First-principles data

zinc-doped GaAs containing 20 mol% GaP, with a dopant concentration of 10^19.7 cm⁻³, grown at 1000 °C and anion share 0.4; VASP (PBEsol with hybrid band edges); dopant chemical potential relative to saturation -0.161 eV
ZnTe doped to 10^16 cm⁻³ with lithium, grown at 560 °C in 10^−1 bar of hydrogen with the anion chemical potential a fraction 1 of the way from the anion-poor to the anion-rich limit, and subsequently annealed at 500 °C; HSE (33% exact exchange) defect and phase energies in mass action; dopant chemical potential relative to saturation -0.831 eV
cadmium-doped InSe with a dopant concentration of 10^17.9 cm⁻³, grown at 650 °C and anion share 1; HSE06 defect energies in mass action; dopant chemical potential relative to saturation 0.283 eV
CuAlS$_2$ containing 10^18.5 Li atoms/cm³, grown at 650 °C, anion richness 1 (0 = anion-poor, 1 = anion-rich) and copper share 0.75; VASP (PBEsol with hybrid band edges); dopant chemical potential relative to saturation -0.835 eV